DFT results

DFT-r2SCAN predicts that YPdPb intermetallic (P$\bar{6}$2m, hexagonal) has a D(E$_F$) of 0.31 per eV per atom.
DFT-r2SCAN predicts that Ca$_2$Ir$_3$In$_9$ intermetallic (Cmcm, orthorhombic) has a D(E$_F$) of 0.39 per eV per atom.
DFT-r2SCAN predicts that La3Co2Al3 (C2/m) has a D(E$_F$) of 0.49 per eV per atom.
DFT-r2SCAN predicts that La2Zn3Ge6 (Cmcm) has a D(E$_F$) of 0.23 per eV per atom.
DFT-r2SCAN predicts that SrY$_4$S$_6$ (strontium yttrium sulfide) (Cmcm, orthorhombic) has a D(E$_F$) of 0.29 per eV per atom.
DFT-r2SCAN gives SrMnIrP2 (I-4m2) a D(E$_F$) of 0.28 per eV per atom.
r2SCAN+U gives Fe3Cr2Sn(PO4)6 (P1) a D(E$_F$) of 0.22 per eV per atom.
DFT-r2SCAN gives SrCaSbF$_2$ (I4mm, tetragonal) a D(E$_F$) of 0.14 per eV per atom.
r2SCAN+rVV10 gives gadolinium ditelluride (GdTe$_2$) (P4/nmm, tetragonal) a D(E$_F$) of 0.20 per eV per atom.
DFT-r2SCAN gives YPd$_5$Au$_2$ intermetallic (Pbam, orthorhombic) a D(E$_F$) of 0.28 per eV per atom.
DFT-r2SCAN predicts that LaYIrPd intermetallic (F$\bar{4}$3m, cubic) has a D(E$_F$) of 0.56 per eV per atom.
DFT-r2SCAN gives Ti$_5$Si$_3$O (P6$_3$/mcm, hexagonal) a D(E$_F$) of 0.53 per eV per atom.
DFT-r2SCAN predicts that L21 MnCo$_2$As has a D(E$_F$) of 0.28 per eV per atom.
DFT-r2SCAN predicts that Rh$_2$Pt$_6$Sn intermetallic (P4$_2$/mnm, tetragonal) has a D(E$_F$) of 0.96 per eV per atom.
DFT-r2SCAN predicts that BiIn2WO8 (Cmmm) has a D(E$_F$) of 0.12 per eV per atom.
DFT-r2SCAN gives Sc4CuAl3 (P4/mmm) a D(E$_F$) of 0.58 per eV per atom.